A vanadium-for-titanium substitution (site 1 of 2) in Al1 C1 Ti2 (space group No. 160) (1 out of 14) was studied in LDA, where its density of states within about 0.4 eV of the Fermi energy equals 0.456 states/eV per atom. Cu1 I1 Mg1 P1 (space group No. 25) was studied in r2SCAN, where its density of states within about 0.4 eV of the Fermi energy equals 0.460 states/eV per atom. Within HSE06, the point defect V_N⁰ (site 3 of 3) in C1 Hf4 N5 Zr2 (space group No. 12) (36 atoms per supercell) is found to have a density of states within about 0.4 eV of the Fermi energy of 0.247 states/eV per atom. Mo3 N2 (space group No. 15) was studied in r2SCAN, where its density of states within about 0.4 eV of the Fermi energy equals 0.557 states/eV per atom. Within EV93, TiWCo2Si4 (space group P2/m) is found to have a density of states within about 0.4 eV of the Fermi energy of 0.608 states/eV per atom and a maximum local spin moment of 0.001 μ_B. The point defect Ne_i⁰ in Ag2 Au1 In1 (space group No. 123) (32 atoms per supercell) was studied in GAM, where its density of states within about 0.4 eV of the Fermi energy equals 0.292 states/eV per atom. Co2 Cr2 Ta3 V1 (space group No. 107) was studied in r2SCAN, where its density of states within about 0.4 eV of the Fermi energy equals 0.902 states/eV per atom and its mixing enthalpy with respect to P4/mmm Ta2CrCo and P4/mmm V2CrCo equals 43.16 meV per atom. Within HSE06, the point defect Ag_Ta in Ir1 Si1 Ta1 (space group No. 62) (x_Ag = 25%) is found to have a density of states within about 0.4 eV of the Fermi energy of 0.363 states/eV per atom. Within r2SCAN, Nb11ReAl4 (space group Cc) (far pair) is found to have a density of states within about 0.4 eV of the Fermi energy of 1.048 states/eV per atom. Within PBEsol, the point defect V_Nb⁰ (10-fold site) in a sheet of Nb3 Se2 (45 atoms per supercell) is found to have a density of states within about 0.4 eV of the Fermi energy of 0.432 states/eV per atom. Within HSE06, the point defect B_i⁰ in Mo3 Nb2 (space group No. 166) (35 atoms per supercell) is found to have a density of states within about 0.4 eV of the Fermi energy of 0.442 states/eV per atom. Co3 Ni5 (space group No. 65) was studied in mTASK, where its density of states within about 0.4 eV of the Fermi energy equals 0.799 states/eV per atom, its spin polarization near the Fermi level equals -69.72 % and its maximum local spin moment equals 2.127 μ_B. Within r2SCAN, Au4 In1 Mg1 Sc2 (space group No. 166) is found to have a density of states within about 0.4 eV of the Fermi energy of 0.448 states/eV per atom. The point defect In_Zn in Co1 Zn1 Zr2 (space group No. 123) (1 out of 8) was studied in PBEsol, where its density of states within about 0.4 eV of the Fermi energy equals 0.771 states/eV per atom, its total spin moment ms of the cell equals 0.000 μ_B and its maximum local spin moment equals 1.011 μ_B. Within r2SCAN, the point defect Tl_Al (site 2 of 2) in ordered LaIn0.2Al0.8 (space group No. 123) (1 out of 16) is found to have a density of states within about 0.4 eV of the Fermi energy of 0.485 states/eV per atom. Within rVV10, S3 Se1 V1 W1 (space group No. 44) is found to have a density of states within about 0.4 eV of the Fermi energy of 0.234 states/eV per atom, a spin polarization near the Fermi level of -27.83 % and a maximum local spin moment of 0.856 μ_B.